First-principles data

InO<sub>6</sub>Sr<sub>2</sub>V in P4/mmm, No. 123 | r²SCAN | theoretical density: 5.638 g cm⁻³ | average nearest-neighbor distance: 2.100 Å | unit-cell parameter a: 4.014 Å | c-axis lattice parameter: 7.989 Å | mean Sr-site bond distance (CN = 12): 2.837 Å